Simulation summary

## Zr2Te (C2/m), neutral Zr vacancy (next to 5 Te and 8 Zr), 36-atom cell, Zr-rich
DFT (r2SCAN) results
formation enthalpy: 1.5 eV

## tetragonal Ti2V2GeSi (P4mm, No. 99), neutral Ge-on-Ti antisite defect (Ge_Ti) (next to 4 Ge and 1 Si), 24-site supercell, all Δμ = 0 relative to the elemental phases
DFT-PBEsol results
formation enthalpy: 3.4 eV

## tetragonal TaAu2Cu (P4/mmm, No. 123), neutral Ta-on-Cu antisite defect (Ta_Cu), 32-site supercell, all Δμ = 0 relative to the elemental phases
BEEF-vdW results
remark: doubtful: it includes the strain energy of another functional's geometry
formation enthalpy: 1.6 eV

## PtNiSb4 (P2/m), neutral Pt-on-Sb antisite (next to 2 Ni, 1 Pt and 1 Sb), 24-atom cell, from the pure elements
hybrid DFT (HSE06) results
remark: doubtful: it includes the strain energy of another functional's geometry
formation enthalpy: 1.2 eV